Calculated properties

crystal	system	method	remark	¹⁷O quadrupolar coupling constant C_Q [MHz]
low-density amorphous structure of InGaZnO4 at 5.53 grams per cubic centimetre	O atom (bonded to 1 In, 1 Ga and 2 Zn; 3.70 Å from the defect) at interstitial H (charge -1; as H on metal; nearest metals Ga at 1.6 Å, Zn at 1.7 Å, Ga at 3.1 Å, Ga at 3.1 Å and Ga at 3.1 Å)	HSE06 on r²SCAN geometries	such values missed their lab check; a learned potential made the glass; usually not the lowest form at this charge	2.38